Relaxed structures from a DFT study of the reaction O-WCl5* + NH3 → O-WCl4(NH2)* + HCl (co-reactant's ligand exchange; following O-H* + WCl6 → O-WCl5* + HCl; the grafted W is bonded to one O of the surface) on α-cristobalite SiO2(101) with 4.9 single silanols per nm²

They can include metastable forms, forms that only their symmetry keeps from distorting, and reference structures, such as a clean host or a free molecule. Many lattices were held, and may come from another functional. Learned potentials proposed many of the starting structures, and made any amorphous part.

A slab (5 Cl, 15 H, 64 O, 32 Si and 1 W atoms), relaxed in r2SCAN+rVV10 with the first 40 atoms held:
117
Lattice="12.8567 0 0 -2.0524 12.6918 0 0 0 27.5" pbc="T T F"
H 7.08 2.814 6
H 3.353 5.987 6
H -0.375 9.16 6
H 8.755 12.333 6
H 1.73 0.184 6.474
H 10.859 3.357 6.474
H 7.132 6.53 6.474
H 3.405 9.703 6.474
O 5.86 1.102 7.332
O 2.133 4.275 7.332
O 11.262 7.448 7.332
O 7.535 10.621 7.332
Si 6.589 2.542 7.355
Si 2.862 5.715 7.355
Si -0.866 8.888 7.355
Si 8.264 12.061 7.355
Si 2.254 0.295 7.843
O 9.267 0.518 7.773
Si 11.383 3.467 7.843
O 5.539 3.691 7.773
Si 7.656 6.64 7.843
O 1.812 6.864 7.773
Si 3.929 9.813 7.843
O 10.941 10.037 7.773
O 0 2.816 7.898
O 9.129 5.989 7.898
O 5.402 9.162 7.898
O 1.675 12.335 7.898
Si 5.232 0.017 8.345
O 2.383 1.84 8.29
Si 1.505 3.19 8.345
O 11.512 5.013 8.29
Si 10.634 6.363 8.345
O 7.785 8.186 8.29
Si 6.907 9.536 8.345
O 4.058 11.358 8.29
O 7.806 2.577 8.414
O 4.078 5.75 8.414
O 0.351 8.923 8.414
O 9.481 12.096 8.414
Si 1.649 8.063 8.849
Si 10.775 11.24 8.843
Si 9.108 1.719 8.853
O 10.409 2.676 8.865
Si 5.378 4.893 8.855
O 6.681 5.848 8.866
O 2.949 9.025 8.869
O -0.768 12.185 8.869
O 1.547 3.848 9.814
O 10.648 7.006 9.826
O 6.955 10.168 9.825
O 5.243 0.615 9.851
O 8.936 1.133 10.349
O 1.447 7.469 10.339
O 10.525 10.672 10.331
O 5.187 4.323 10.356
O 0.168 2.119 11.203
Si 4.652 0.412 11.336
Si 0.9 3.563 11.259
O 9.256 5.338 11.285
Si 10.023 6.762 11.294
O 5.488 8.526 11.256
Si 6.312 9.921 11.279
O 1.804 11.687 11.391
O -0.154 4.732 11.616
O 5.309 11.145 11.604
O 3.638 1.612 11.69
O 9.009 7.962 11.66
Si 11.072 10.85 11.837
Si 9.462 1.345 11.87
Si 5.714 4.526 11.878
Si 1.972 7.618 11.862
O -0.319 10.159 11.921
O 3.454 7.022 12.037
O 10.94 0.725 12.075
O 7.177 3.879 12.064
O 9.576 2.909 12.239
O -1.584 12.401 12.247
Si 12.485 1.092 12.343
O 5.844 6.089 12.267
O 2.078 9.192 12.261
Si 1.191 10.525 12.305
O 5.836 0.421 12.436
O 2.068 3.609 12.373
Si 8.712 4.269 12.383
O 11.223 6.782 12.379
Si 4.983 7.449 12.363
O 7.466 9.919 12.405
O 8.432 0.565 12.843
Si 3.391 2.782 12.792
Si -0.355 5.87 12.756
O 0.952 6.83 12.833
Si 8.802 9.095 12.81
O 10.07 10.102 12.845
Si 5.119 12.249 12.771
O 4.674 3.759 12.856
O -0.169 1.798 13.798
O 8.819 4.883 13.876
O 5.221 8.046 13.853
O 1.196 11.037 13.882
H 5.002 8.97 14.034
O 4.932 11.409 14.147
H 0.725 1.75 14.17
O 2.997 2.16 14.239
H 9.698 5.072 14.226
O -0.703 5.178 14.184
H -0.399 4.274 14.325
O 8.683 8.469 14.291
H 7.889 7.963 14.495
H 3.613 1.602 14.73
H 4.418 11.794 14.869
Cl -0.504 9.072 15.251
Cl 2.744 9.313 15.704
W 0.955 10.751 15.691
Cl -0.734 12.295 15.783
Cl 2.482 12.535 16.094
Cl 0.751 10.426 17.95

A slab (5 Cl, 18 H, 1 N, 64 O, 32 Si and 1 W atoms), relaxed in r2SCAN+rVV10 with the first 40 atoms held:
121
Lattice="12.8567 0 0 -2.0524 12.6918 0 0 0 27.5" pbc="T T F"
H 7.08 2.814 6
H 3.353 5.987 6
H -0.375 9.16 6
H 8.755 12.333 6
H 1.73 0.184 6.474
H 10.859 3.357 6.474
H 7.132 6.53 6.474
H 3.405 9.703 6.474
O 5.86 1.102 7.332
O 2.133 4.275 7.332
O 11.262 7.448 7.332
O 7.535 10.621 7.332
Si 6.589 2.542 7.355
Si 2.862 5.715 7.355
Si -0.866 8.888 7.355
Si 8.264 12.061 7.355
Si 2.254 0.295 7.843
O 9.267 0.518 7.773
Si 11.383 3.467 7.843
O 5.539 3.691 7.773
Si 7.656 6.64 7.843
O 1.812 6.864 7.773
Si 3.929 9.813 7.843
O 10.941 10.037 7.773
O 0 2.816 7.898
O 9.129 5.989 7.898
O 5.402 9.162 7.898
O 1.675 12.335 7.898
Si 5.232 0.017 8.345
O 2.383 1.84 8.29
Si 1.505 3.19 8.345
O 11.512 5.013 8.29
Si 10.634 6.363 8.345
O 7.785 8.186 8.29
Si 6.907 9.536 8.345
O 4.058 11.358 8.29
O 7.806 2.577 8.414
O 4.078 5.75 8.414
O 0.351 8.923 8.414
O 9.481 12.096 8.414
Si 1.646 8.063 8.848
Si 10.776 11.24 8.844
Si 9.107 1.719 8.856
O 10.41 2.675 8.864
Si 5.379 4.894 8.857
O 6.682 5.848 8.865
O 2.95 9.019 8.87
O -0.769 12.186 8.869
O 1.546 3.845 9.815
O 10.673 7.013 9.819
O 6.954 10.153 9.833
O 5.235 0.602 9.856
O 1.401 7.478 10.334
O 10.531 10.669 10.332
O 8.928 1.155 10.358
O 5.198 4.342 10.366
O 0.175 2.099 11.197
O 9.259 5.305 11.211
Si 4.657 0.391 11.347
Si 0.899 3.546 11.257
Si 10.024 6.732 11.263
O 5.462 8.53 11.26
Si 6.294 9.923 11.285
O 1.796 11.669 11.407
O -0.168 4.704 11.614
O 8.99 7.917 11.623
O 5.315 11.161 11.6
O 3.642 1.598 11.696
Si 11.059 10.838 11.847
Si 9.443 1.347 11.885
Si 5.698 4.552 11.897
Si 1.936 7.605 11.853
O 3.418 6.995 11.971
O -0.331 10.156 11.954
O 10.929 0.74 12.078
O 7.171 3.932 12.111
Si 12.476 1.09 12.345
O 9.552 2.912 12.282
O 5.81 6.113 12.305
O 2.055 9.169 12.287
Si 1.183 10.516 12.335
O -1.613 12.387 12.27
O 5.834 0.398 12.445
O 2.065 3.597 12.373
Si 8.719 4.292 12.364
O 11.196 6.747 12.378
Si 4.922 7.459 12.356
O 7.456 9.889 12.413
Si 3.389 2.769 12.792
Si -0.374 5.843 12.751
O 0.928 6.802 12.828
Si 8.789 9.043 12.77
O 10.037 10.074 12.83
Si 5.114 12.23 12.818
O 8.432 0.556 12.858
O 4.663 3.761 12.858
O -0.175 1.811 13.794
O 8.918 5.014 13.814
O 5.049 8.08 13.848
O 1.203 11.033 13.909
H 4.681 8.959 14.007
H 0.711 1.734 14.18
O 2.993 2.155 14.241
H 9.821 5.006 14.165
O -0.742 5.14 14.173
O 8.63 8.352 14.231
O 4.864 11.478 14.204
H -0.406 4.247 14.317
H 8.532 7.392 14.252
H 3.603 1.58 14.721
H 5.606 11.066 14.779
Cl -0.483 9.027 15.219
H 7.039 9.451 15.286
N 6.641 10.274 15.735
W 0.925 10.768 15.717
Cl -0.871 12.212 15.718
Cl 2.725 9.339 15.806
H 7.424 10.844 16.041
Cl 2.318 12.555 16.2
H 6.159 9.96 16.571
Cl 0.589 10.389 17.962

A slab (5 Cl, 18 H, 1 N, 64 O, 32 Si and 1 W atoms), relaxed in r2SCAN+rVV10 with the first 40 atoms held:
121
Lattice="12.8567 0 0 -2.0524 12.6918 0 0 0 27.5" pbc="T T F"
H 7.08 2.814 6
H 3.353 5.987 6
H -0.375 9.16 6
H 8.755 12.333 6
H 1.73 0.184 6.474
H 10.859 3.357 6.474
H 7.132 6.53 6.474
H 3.405 9.703 6.474
O 5.86 1.102 7.332
O 2.133 4.275 7.332
O 11.262 7.448 7.332
O 7.535 10.621 7.332
Si 6.589 2.542 7.355
Si 2.862 5.715 7.355
Si -0.866 8.888 7.355
Si 8.264 12.061 7.355
Si 2.254 0.295 7.843
O 9.267 0.518 7.773
Si 11.383 3.467 7.843
O 5.539 3.691 7.773
Si 7.656 6.64 7.843
O 1.812 6.864 7.773
Si 3.929 9.813 7.843
O 10.941 10.037 7.773
O 0 2.816 7.898
O 9.129 5.989 7.898
O 5.402 9.162 7.898
O 1.675 12.335 7.898
Si 5.232 0.017 8.345
O 2.383 1.84 8.29
Si 1.505 3.19 8.345
O 11.512 5.013 8.29
Si 10.634 6.363 8.345
O 7.785 8.186 8.29
Si 6.907 9.536 8.345
O 4.058 11.358 8.29
O 7.806 2.577 8.414
O 4.078 5.75 8.414
O 0.351 8.923 8.414
O 9.481 12.096 8.414
Si 9.109 1.722 8.848
Si 1.65 8.064 8.849
Si 10.778 11.239 8.849
O 10.41 2.677 8.865
Si 5.38 4.892 8.854
O 6.68 5.851 8.864
O 2.95 9.025 8.869
O -0.768 12.187 8.869
O 1.541 3.841 9.817
O 10.676 7.022 9.815
O 6.913 10.167 9.832
O 5.205 0.6 9.854
O 8.935 1.146 10.345
O 1.45 7.478 10.34
O 10.553 10.672 10.343
O 5.21 4.308 10.351
O 0.222 2.085 11.237
O 9.234 5.324 11.186
Si 0.908 3.551 11.268
Si 10.01 6.743 11.252
O 5.451 8.538 11.283
Si 6.27 9.934 11.292
Si 4.634 0.432 11.353
O 1.804 11.699 11.494
O -0.19 4.688 11.607
O 8.977 7.929 11.604
O 3.619 1.635 11.697
O 5.289 11.164 11.656
Si 9.481 1.37 11.855
Si 5.721 4.537 11.875
Si 1.946 7.61 11.874
Si 11.06 10.824 11.871
O 10.953 0.743 12.05
O -0.324 10.158 12.005
O 7.19 3.911 12.108
O 3.425 7.01 12.074
O 9.599 2.935 12.229
O 5.846 6.109 12.223
Si 8.737 4.295 12.344
O 2.058 9.178 12.298
O -1.613 12.366 12.312
O 5.86 0.506 12.399
Si 12.495 1.079 12.374
O 2.079 3.653 12.374
O 11.174 6.74 12.375
Si 4.949 7.444 12.376
O 7.442 9.918 12.403
Si 1.188 10.521 12.392
Si -0.392 5.834 12.738
O 8.456 0.607 12.836
Si 3.39 2.808 12.805
O 0.914 6.785 12.795
Si 8.751 9.043 12.76
O 10.024 10.038 12.822
Si 5.121 12.322 12.772
O 4.68 3.782 12.853
O -0.189 1.787 13.829
O 8.963 4.993 13.799
O 5.054 8.062 13.877
O 1.231 11.002 13.98
H 9.868 4.944 14.146
O -0.76 5.138 14.163
H 5.945 8.245 14.204
O 8.424 8.33 14.182
O 4.898 11.613 14.215
H 0.647 1.624 14.29
O 3.007 2.208 14.253
H -0.382 4.267 14.338
H 8.757 7.436 14.323
H 3.597 1.627 14.757
H 3.585 10.232 14.913
H 4.402 12.157 14.855
Cl 0.98 8.366 15.475
Cl -1.274 10.117 15.568
N 3.097 10.007 15.786
W 0.959 10.761 15.788
H 3.106 8.997 15.903
Cl 2.632 12.68 16.004
Cl 1.779 0.023 16.243
H 3.621 10.451 16.535
Cl 1.235 10.404 18.032

A slab (5 Cl, 18 H, 1 N, 64 O, 32 Si and 1 W atoms), relaxed in r2SCAN+rVV10 with the first 40 atoms held:
121
Lattice="12.8567 0 0 -2.0524 12.6918 0 0 0 27.5" pbc="T T F"
H 7.08 2.814 6
H 3.353 5.987 6
H -0.375 9.16 6
H 8.755 12.333 6
H 1.73 0.184 6.474
H 10.859 3.357 6.474
H 7.132 6.53 6.474
H 3.405 9.703 6.474
O 5.86 1.102 7.332
O 2.133 4.275 7.332
O 11.262 7.448 7.332
O 7.535 10.621 7.332
Si 6.589 2.542 7.355
Si 2.862 5.715 7.355
Si -0.866 8.888 7.355
Si 8.264 12.061 7.355
Si 2.254 0.295 7.843
O 9.267 0.518 7.773
Si 11.383 3.467 7.843
O 5.539 3.691 7.773
Si 7.656 6.64 7.843
O 1.812 6.864 7.773
Si 3.929 9.813 7.843
O 10.941 10.037 7.773
O 0 2.816 7.898
O 9.129 5.989 7.898
O 5.402 9.162 7.898
O 1.675 12.335 7.898
Si 5.232 0.017 8.345
O 2.383 1.84 8.29
Si 1.505 3.19 8.345
O 11.512 5.013 8.29
Si 10.634 6.363 8.345
O 7.785 8.186 8.29
Si 6.907 9.536 8.345
O 4.058 11.358 8.29
O 7.806 2.577 8.414
O 4.078 5.75 8.414
O 0.351 8.923 8.414
O 9.481 12.096 8.414
Si 1.65 8.067 8.844
Si 10.776 11.238 8.848
Si 9.109 1.72 8.855
O 10.41 2.676 8.864
Si 5.381 4.892 8.853
O 6.679 5.853 8.863
O 2.952 9.023 8.871
O -0.768 12.183 8.871
O 5.207 0.618 9.837
O 1.561 3.823 9.827
O 10.692 7.015 9.816
O 6.895 10.181 9.833
O 5.214 4.313 10.348
O 1.438 7.491 10.338
O 10.533 10.658 10.337
O 8.947 1.144 10.355
O 0.249 2.027 11.213
O 9.298 5.274 11.186
Si 4.67 0.413 11.342
Si 0.939 3.491 11.275
Si 10.057 6.7 11.26
O 5.552 8.494 11.305
Si 6.323 9.918 11.322
O 1.885 11.65 11.465
O -0.164 4.62 11.628
O 9.018 7.873 11.635
O 3.626 1.583 11.706
Si 11.094 10.782 11.846
O 5.302 11.078 11.786
Si 9.5 1.335 11.871
Si 5.746 4.506 11.869
Si 1.976 7.581 11.855
O -0.276 10.134 11.903
O 10.978 0.71 12.048
O 3.467 6.997 11.993
O 7.22 3.882 12.058
O 5.924 0.503 12.336
O 9.621 2.896 12.268
Si 8.759 4.259 12.34
O 5.88 6.072 12.254
O -1.587 12.318 12.311
Si 12.522 1.033 12.359
O 2.084 3.556 12.411
O 11.241 6.705 12.365
Si 4.984 7.406 12.361
O 2.072 9.134 12.354
O 7.544 9.918 12.38
Si 1.217 10.498 12.353
Si -0.341 5.785 12.74
Si 3.433 2.752 12.828
O 4.698 3.756 12.83
O 0.987 6.713 12.785
Si 8.816 9.006 12.773
O 10.124 9.965 12.844
Si 5.13 12.309 12.832
O 8.503 0.543 12.853
O -0.144 1.735 13.818
O 8.955 4.994 13.784
O 4.991 8.02 13.872
O 1.174 11.034 13.929
H 0.735 1.668 14.216
H 9.834 4.899 14.18
O -0.701 5.13 14.186
O 8.473 8.308 14.199
O 3.164 2.138 14.295
H 8.724 7.381 14.3
H 5.856 8.206 14.258
O 4.812 11.735 14.319
H -0.32 4.265 14.38
H 3.984 1.947 14.812
H 3.031 9.026 14.882
H 4.57 12.513 14.905
H 3.596 10.556 15.017
Cl 0.138 8.527 15.099
N 2.973 9.859 15.471
Cl 5.921 1.558 15.62
W 0.881 10.619 15.707
Cl -1.236 11.397 15.804
H 3.393 9.613 16.363
Cl 1.749 12.483 16.554
Cl 1.077 9.687 17.819

A slab (5 Cl, 18 H, 1 N, 64 O, 32 Si and 1 W atoms), relaxed in r2SCAN+rVV10 with the first 40 atoms held:
121
Lattice="12.8567 0 0 -2.0524 12.6918 0 0 0 27.5" pbc="T T F"
H 7.08 2.814 6
H 3.353 5.987 6
H -0.375 9.16 6
H 8.755 12.333 6
H 1.73 0.184 6.474
H 10.859 3.357 6.474
H 7.132 6.53 6.474
H 3.405 9.703 6.474
O 5.86 1.102 7.332
O 2.133 4.275 7.332
O 11.262 7.448 7.332
O 7.535 10.621 7.332
Si 6.589 2.542 7.355
Si 2.862 5.715 7.355
Si -0.866 8.888 7.355
Si 8.264 12.061 7.355
Si 2.254 0.295 7.843
O 9.267 0.518 7.773
Si 11.383 3.467 7.843
O 5.539 3.691 7.773
Si 7.656 6.64 7.843
O 1.812 6.864 7.773
Si 3.929 9.813 7.843
O 10.941 10.037 7.773
O 0 2.816 7.898
O 9.129 5.989 7.898
O 5.402 9.162 7.898
O 1.675 12.335 7.898
Si 5.232 0.017 8.345
O 2.383 1.84 8.29
Si 1.505 3.19 8.345
O 11.512 5.013 8.29
Si 10.634 6.363 8.345
O 7.785 8.186 8.29
Si 6.907 9.536 8.345
O 4.058 11.358 8.29
O 7.806 2.577 8.414
O 4.078 5.75 8.414
O 0.351 8.923 8.414
O 9.481 12.096 8.414
Si 1.648 8.063 8.847
Si 10.776 11.238 8.849
Si 9.107 1.722 8.85
O 10.411 2.674 8.866
Si 5.379 4.892 8.855
O 6.681 5.849 8.865
O 2.951 9.022 8.87
O -0.77 12.185 8.869
O 5.239 0.634 9.84
O 1.537 3.827 9.824
O 10.685 7.018 9.816
O 6.93 10.164 9.832
O 1.432 7.467 10.333
O 10.535 10.666 10.339
O 8.923 1.158 10.355
O 5.199 4.319 10.354
O 9.283 5.291 11.183
Si 4.644 0.412 11.322
O 0.193 2.091 11.257
Si 0.917 3.541 11.282
Si 10.036 6.724 11.258
O 5.508 8.507 11.288
Si 6.312 9.914 11.299
O 1.818 11.672 11.345
O -0.149 4.704 11.636
O 8.991 7.897 11.618
O 3.622 1.596 11.7
O 5.321 11.134 11.663
Si 9.467 1.357 11.866
Si 5.722 4.519 11.878
Si 1.957 7.61 11.854
O -0.302 10.158 11.941
Si 11.071 10.809 11.857
O 3.436 7 12.02
O 10.935 0.721 12.05
O 7.202 3.906 12.068
O 9.581 2.911 12.294
Si 8.74 4.292 12.345
O 5.842 6.085 12.264
O 2.087 9.182 12.257
Si 1.214 10.53 12.296
O -1.62 12.354 12.3
O 5.84 0.434 12.405
Si 12.479 1.061 12.379
O 2.095 3.615 12.382
O 11.202 6.74 12.379
Si 4.953 7.428 12.366
O 7.489 9.907 12.403
Si 3.404 2.767 12.813
O 4.698 3.737 12.849
Si -0.359 5.852 12.762
O 0.937 6.824 12.826
Si 8.79 9.017 12.774
O 10.073 10.004 12.832
Si 5.104 12.265 12.797
O 8.429 0.593 12.852
O -0.215 1.748 13.843
O 8.936 5.041 13.78
O 1.306 11.081 13.849
O 4.978 8.067 13.862
H 9.8 4.931 14.202
O -0.717 5.173 14.195
H 5.833 8.341 14.216
O 8.477 8.307 14.197
O 4.908 11.53 14.219
H 0.583 1.526 14.343
O 3.026 2.166 14.262
H 8.704 7.373 14.284
H -0.304 4.327 14.402
H 8.009 1.697 14.463
H 3.251 9.562 14.596
H 3.639 1.621 14.777
H 4.413 11.997 14.911
Cl -0.455 9.177 15.267
Cl 7.338 2.263 15.408
N 2.71 9.654 15.456
W 1.15 10.772 15.664
Cl -0.592 12.291 16.036
Cl 2.543 12.683 16.08
H 3.177 9.175 16.216
Cl 1.289 10.164 17.867

A slab (5 Cl, 18 H, 1 N, 64 O, 32 Si and 1 W atoms), relaxed in r2SCAN+rVV10 with the first 40 atoms held:
121
Lattice="12.8567 0 0 -2.0524 12.6918 0 0 0 27.5" pbc="T T F"
H 7.08 2.814 6
H 3.353 5.987 6
H -0.375 9.16 6
H 8.755 12.333 6
H 1.73 0.184 6.474
H 10.859 3.357 6.474
H 7.132 6.53 6.474
H 3.405 9.703 6.474
O 5.86 1.102 7.332
O 2.133 4.275 7.332
O 11.262 7.448 7.332
O 7.535 10.621 7.332
Si 6.589 2.542 7.355
Si 2.862 5.715 7.355
Si -0.866 8.888 7.355
Si 8.264 12.061 7.355
Si 2.254 0.295 7.843
O 9.267 0.518 7.773
Si 11.383 3.467 7.843
O 5.539 3.691 7.773
Si 7.656 6.64 7.843
O 1.812 6.864 7.773
Si 3.929 9.813 7.843
O 10.941 10.037 7.773
O 0 2.816 7.898
O 9.129 5.989 7.898
O 5.402 9.162 7.898
O 1.675 12.335 7.898
Si 5.232 0.017 8.345
O 2.383 1.84 8.29
Si 1.505 3.19 8.345
O 11.512 5.013 8.29
Si 10.634 6.363 8.345
O 7.785 8.186 8.29
Si 6.907 9.536 8.345
O 4.058 11.358 8.29
O 7.806 2.577 8.414
O 4.078 5.75 8.414
O 0.351 8.923 8.414
O 9.481 12.096 8.414
Si 1.653 8.064 8.845
Si 10.775 11.241 8.845
Si 9.107 1.72 8.857
O 10.411 2.675 8.863
Si 5.373 4.891 8.852
O 6.68 5.843 8.866
O 2.949 9.028 8.869
O -0.767 12.183 8.869
O 5.254 0.619 9.849
O 1.562 3.848 9.811
O 6.955 10.185 9.815
O 10.649 6.961 9.852
O 5.119 4.321 10.338
O 1.473 7.469 10.336
O 10.531 10.678 10.339
O 8.941 1.146 10.358
O 0.186 2.118 11.2
O 5.541 8.498 11.239
Si 4.664 0.415 11.332
Si 0.921 3.561 11.254
Si 10.054 6.724 11.341
Si 6.323 9.916 11.267
O 9.265 5.323 11.383
O 1.803 11.697 11.375
O -0.13 4.734 11.604
O 5.294 11.11 11.613
O 3.649 1.611 11.693
O 9.065 7.953 11.701
Si 5.718 4.487 11.835
Si 11.084 10.858 11.844
Si 9.459 1.353 11.884
O 7.166 3.796 11.884
Si 2.013 7.633 11.85
O -0.307 10.165 11.928
O 3.494 7.04 12.042
O 10.946 0.738 12.074
O 5.877 6.049 12.232
O 2.11 9.211 12.24
Si 12.489 1.103 12.343
O 9.555 2.901 12.304
Si 5.04 7.417 12.344
Si 1.207 10.531 12.291
O -1.58 12.408 12.26
O 5.842 0.403 12.439
O 2.088 3.609 12.369
Si 8.634 4.24 12.431
O 11.261 6.74 12.43
O 7.496 9.939 12.373
O 8.445 0.528 12.838
Si 3.408 2.782 12.793
Si -0.28 5.858 12.763
O 0.991 6.86 12.823
Si 8.817 9.112 12.804
Si 5.123 12.227 12.771
O 4.698 3.747 12.857
O 10.093 10.106 12.866
O -0.17 1.823 13.794
O 5.321 8.016 13.833
O 8.482 4.777 13.913
O 1.224 11.037 13.875
H 5.027 8.915 14.031
H 0.731 1.811 14.153
O 3.005 2.159 14.238
H -0.489 4.174 14.209
O -0.41 5.137 14.213
O 4.936 11.393 14.153
O 8.603 8.517 14.299
H 9.119 5.273 14.548
H 7.727 8.136 14.452
H 3.629 1.615 14.734
H 4.447 11.796 14.881
Cl -0.464 9.047 15.221
H 9.803 7.101 15.356
H 10.961 5.926 15.453
N 9.973 6.125 15.585
Cl 2.774 9.308 15.691
W 0.982 10.747 15.678
Cl -0.723 12.267 15.772
Cl 2.486 12.526 16.116
H 9.742 5.983 16.561
Cl 0.76 10.386 17.935

A slab (5 Cl, 18 H, 1 N, 64 O, 32 Si and 1 W atoms), relaxed in r2SCAN+rVV10 with the first 40 atoms held:
121
Lattice="12.8567 0 0 -2.0524 12.6918 0 0 0 27.5" pbc="T T F"
H 7.08 2.814 6
H 3.353 5.987 6
H -0.375 9.16 6
H 8.755 12.333 6
H 1.73 0.184 6.474
H 10.859 3.357 6.474
H 7.132 6.53 6.474
H 3.405 9.703 6.474
O 5.86 1.102 7.332
O 2.133 4.275 7.332
O 11.262 7.448 7.332
O 7.535 10.621 7.332
Si 6.589 2.542 7.355
Si 2.862 5.715 7.355
Si -0.866 8.888 7.355
Si 8.264 12.061 7.355
Si 2.254 0.295 7.843
O 9.267 0.518 7.773
Si 11.383 3.467 7.843
O 5.539 3.691 7.773
Si 7.656 6.64 7.843
O 1.812 6.864 7.773
Si 3.929 9.813 7.843
O 10.941 10.037 7.773
O 0 2.816 7.898
O 9.129 5.989 7.898
O 5.402 9.162 7.898
O 1.675 12.335 7.898
Si 5.232 0.017 8.345
O 2.383 1.84 8.29
Si 1.505 3.19 8.345
O 11.512 5.013 8.29
Si 10.634 6.363 8.345
O 7.785 8.186 8.29
Si 6.907 9.536 8.345
O 4.058 11.358 8.29
O 7.806 2.577 8.414
O 4.078 5.75 8.414
O 0.351 8.923 8.414
O 9.481 12.096 8.414
Si 1.648 8.063 8.849
Si 10.775 11.24 8.842
Si 9.108 1.719 8.852
O 10.409 2.677 8.864
Si 5.378 4.894 8.856
O 6.682 5.847 8.865
O 2.95 9.021 8.869
O -0.77 12.186 8.868
O 1.545 3.845 9.815
O 10.647 7.014 9.823
O 6.964 10.166 9.823
O 5.248 0.601 9.859
O 8.938 1.137 10.347
O 1.43 7.473 10.338
O 10.526 10.669 10.33
O 5.19 4.336 10.361
O 0.147 2.128 11.205
O 5.467 8.539 11.244
Si 4.653 0.389 11.345
Si 0.896 3.564 11.259
O 9.246 5.335 11.259
Si 10.017 6.757 11.285
Si 6.287 9.938 11.264
O 1.764 11.684 11.376
O -0.154 4.736 11.615
O 5.297 11.174 11.555
O 3.66 1.612 11.693
O 8.994 7.95 11.662
Si 11.062 10.857 11.839
Si 9.446 1.349 11.871
Si 5.7 4.548 11.888
Si 1.955 7.624 11.861
O 3.437 7.025 12.021
O -0.339 10.156 11.952
O 10.925 0.73 12.096
O 7.166 3.908 12.089
O 9.56 2.914 12.243
O -1.596 12.409 12.24
Si 12.474 1.099 12.346
O 5.827 6.112 12.278
O 2.06 9.196 12.265
Si 1.175 10.531 12.319
O 2.064 3.596 12.373
Si 8.709 4.282 12.376
O 11.208 6.775 12.379
Si 4.957 7.47 12.357
O 7.444 9.925 12.396
O 5.809 0.351 12.472
O 8.421 0.568 12.841
Si 3.393 2.777 12.793
Si -0.364 5.872 12.755
O 0.939 6.831 12.834
Si 8.783 9.1 12.784
O 10.03 10.129 12.84
Si 5.12 12.216 12.797
O 4.66 3.777 12.859
O -0.178 1.794 13.806
O 5.17 8.086 13.842
O 8.86 4.929 13.857
O 1.206 11.059 13.886
H 4.928 9.009 14.007
H 0.709 1.717 14.19
O 2.998 2.154 14.238
H 9.759 5.04 14.197
O -0.727 5.172 14.177
O 5.005 11.407 14.178
H -0.378 4.287 14.338
O 8.651 8.497 14.285
H 8.055 7.749 14.405
H 3.607 1.578 14.718
H 5.871 11.329 14.72
H 7.956 11.838 14.909
Cl -0.475 9.051 15.216
H 7.746 10.281 15.348
N 7.344 11.213 15.425
Cl 2.746 9.331 15.722
W 0.966 10.768 15.699
Cl -0.826 12.227 15.749
Cl 2.377 12.55 16.164
H 7.393 11.488 16.4
Cl 0.681 10.382 17.947

A slab (5 Cl, 18 H, 1 N, 64 O, 32 Si and 1 W atoms), relaxed in r2SCAN+rVV10 with the first 40 atoms held:
121
Lattice="12.8567 0 0 -2.0524 12.6918 0 0 0 27.5" pbc="T T F"
H 7.08 2.814 6
H 3.353 5.987 6
H -0.375 9.16 6
H 8.755 12.333 6
H 1.73 0.184 6.474
H 10.859 3.357 6.474
H 7.132 6.53 6.474
H 3.405 9.703 6.474
O 5.86 1.102 7.332
O 2.133 4.275 7.332
O 11.262 7.448 7.332
O 7.535 10.621 7.332
Si 6.589 2.542 7.355
Si 2.862 5.715 7.355
Si -0.866 8.888 7.355
Si 8.264 12.061 7.355
Si 2.254 0.295 7.843
O 9.267 0.518 7.773
Si 11.383 3.467 7.843
O 5.539 3.691 7.773
Si 7.656 6.64 7.843
O 1.812 6.864 7.773
Si 3.929 9.813 7.843
O 10.941 10.037 7.773
O 0 2.816 7.898
O 9.129 5.989 7.898
O 5.402 9.162 7.898
O 1.675 12.335 7.898
Si 5.232 0.017 8.345
O 2.383 1.84 8.29
Si 1.505 3.19 8.345
O 11.512 5.013 8.29
Si 10.634 6.363 8.345
O 7.785 8.186 8.29
Si 6.907 9.536 8.345
O 4.058 11.358 8.29
O 7.806 2.577 8.414
O 4.078 5.75 8.414
O 0.351 8.923 8.414
O 9.481 12.096 8.414
Si 5.374 4.895 8.846
Si 1.651 8.062 8.85
Si 9.103 1.721 8.853
O 10.411 2.67 8.867
O 6.683 5.843 8.867
O 2.95 9.026 8.868
Si 10.775 11.24 8.852
O -0.767 12.183 8.869
O 1.563 3.805 9.831
O 10.688 6.99 9.831
O 6.964 10.169 9.824
O 5.254 0.612 9.853
O 5.128 4.339 10.338
O 1.469 7.466 10.339
O 8.873 1.177 10.356
O 10.534 10.693 10.355
O 5.52 8.477 11.22
Si 4.662 0.403 11.337
O 0.2 2.112 11.307
Si 0.951 3.548 11.299
O 9.318 5.273 11.261
Si 10.086 6.699 11.297
Si 6.317 9.886 11.266
O 1.796 11.687 11.372
O -0.084 4.74 11.62
O 5.3 11.087 11.613
O 3.669 1.61 11.706
O 9.033 7.875 11.654
Si 5.724 4.505 11.831
O 10.913 0.69 11.942
Si 9.435 1.322 11.869
O 7.188 3.834 11.879
Si 1.99 7.62 11.863
Si 11.055 10.845 11.878
O 3.478 7.026 12.049
O -0.321 10.185 11.966
O 2.092 9.201 12.246
Si 8.687 4.233 12.335
O 5.889 6.062 12.263
Si 5.017 7.419 12.346
Si 1.203 10.531 12.306
O 5.842 0.372 12.444
Si 12.418 1.088 12.395
O 9.539 2.864 12.355
O 2.128 3.598 12.405
O 11.25 6.722 12.415
O 7.479 9.869 12.389
O -1.67 12.377 12.368
O 8.44 0.499 12.843
Si 3.446 2.77 12.828
Si -0.296 5.832 12.804
O 0.974 6.852 12.84
Si 8.798 9.018 12.774
Si 5.118 12.195 12.777
O 4.737 3.748 12.853
O 10.073 10.006 12.852
O 8.717 4.89 13.825
O 5.296 8.042 13.827
O 12.48 1.707 13.884
H 8.403 5.801 13.889
O 1.257 11.052 13.883
H -0.422 2.663 14.028
H 4.93 8.914 14.035
O -0.492 5.045 14.185
O 8.554 8.291 14.219
O 4.944 11.351 14.153
O 3.166 2.164 14.295
H 7.632 8.319 14.508
H 3.846 1.656 14.752
H 11.734 5.455 14.872
H 4.425 11.731 14.875
Cl -0.511 9.166 15.268
H 10.159 6.926 15.47
Cl 2.737 9.294 15.721
W 1.001 10.826 15.694
Cl -0.597 12.423 15.758
H 9.865 5.377 15.888
N 10.587 6.091 15.863
Cl 2.613 12.511 16.124
H 10.861 6.303 16.816
Cl 0.775 10.478 17.956
